Calculated properties

o-Hf0.5Zr0.5O2(100) on a-SiO2, Hf atom (bonded to 6 O at 1.99 to 2.59 Å and 1 H at 2.03 Å; bonded to the added H; 0.8 Å into the orthorhombic Hf0.5Zr0.5O2 from the interface) at an O vacancy with added 2 H (charge +2; at the interface) in a stack; HSE06 ΔSCF (remark: atoms' shifts narrowly missed their lab check; one small model of the interface; the alloy is an ordered stand-in; the frozen core made Hf's shifts 21% too large in test molecules); Hf 4f core-level shift (CLS) referenced to the same atom in the defect-free cell 0.38 eV
Mo(110)/m-HfO2(010)/Mo(110) stack with 5.6 extra O atoms per nm², Hf atom (bonded to 1 H at 1.98 Å and 6 O at 2.06 to 2.29 Å; bonded to the added H; 2.7 Å into the monoclinic HfO2(010) from the electrode's outer plane) at interstitial H (1.6 Å into the monoclinic HfO2(010) from the electrode's outer plane) in a stack; LAK ΔSCF on r2SCAN geometries (remark: atoms' shifts narrowly missed their lab check; one small model of the interface; the shift's zero is unsure by a few tenths of an eV; the frozen core made Hf's shifts 21% too large in test molecules); binding-energy shift of the Hf 4f photoelectron line from its mean position in defect-free m-HfO2(010) at 3–5.5 Å from the metal -0.77 eV
m-HfO2(001) on a-SiO2, Hf atom (bonded to 6 O at 2.02 to 2.39 Å and 1 N at 2.10 Å; bonded to the added N; 1.3 Å into the monoclinic HfO2 from the interface) at an O vacancy with added N (charge -1; 0.3 Å into the monoclinic HfO2 from the interface) in a stack; PBEsol ΔSCF on HSE06 geometries (remark: atoms' shifts narrowly missed their lab check; one small model of the interface; the frozen core made Hf's shifts 21% too large in test molecules); Hf 4f core-level shift (CLS) referenced to the same atom in the defect-free cell -0.79 eV; initial-state term of ΔE_B(Hf 4f) relative to the same atom in the defect-free model -0.73 eV; final-state contribution to the Hf 4f core-level shift relative to the same atom without the defect -0.06 eV